First-principles data

r2SCAN gives Au_Ta^{×} in AuTaHf2 [P4/mmm, tetragonal] (32-atom cell) an average outward movement of the atoms coordinating the defect site of -0.019 angstrom and a greatest distance moved by any host atom of 0.082 angstrom.
r2SCAN gives a neutral Ag-on-Sb antisite in LiAg2SbS4 [I-4] (32-atom cell) an average outward movement of the atoms coordinating the defect site of 0.039 angstrom and a greatest distance moved by any host atom of 0.201 angstrom.
r2SCAN predicts that a neutral Ni vacancy in MoNiCu [P-6m2] (36-atom cell) has an average outward movement of the atoms coordinating the defect site of -0.030 angstrom and a greatest distance moved by any host atom of 0.109 angstrom.
r2SCAN gives Va_Ti^{×} in Mo3V4Ti [P4/mmm, tetragonal] (32-atom cell) an average outward movement of the atoms coordinating the defect site of -0.088 angstrom and a greatest distance moved by any host atom of 0.090 angstrom.
r2SCAN gives v_As^{×} (site 3 of 3) in Al7P3As3Sb [Imm2, orthorhombic] (28-atom cell) an average outward movement of the atoms coordinating the defect site of -0.159 angstrom and a greatest distance moved by any host atom of 0.839 angstrom.
r2SCAN gives Va_V^{×} (15-fold site) in V5P3 [P6_3/mcm, hexagonal] (32-atom cell) (remark: doubtful: the result may have an error that comes from the set-up or the analysis) an average outward movement of the atoms coordinating the defect site of -0.006 angstrom.
r2SCAN gives v_Ga^{×} (site 2 of 3) in Ga5InP4As2 [C222, orthorhombic] (24-atom cell) an average outward movement of the atoms coordinating the defect site of -0.114 angstrom and a greatest distance moved by any host atom of 0.191 angstrom.
r2SCAN gives v_B^{×} (site 3 of 3) in CrB2 [P6_3/mmc, hexagonal] (48-atom cell) (remark: doubtful) an average outward movement of the atoms coordinating the defect site of 0.077 angstrom and a greatest distance moved by any host atom of 0.103 angstrom.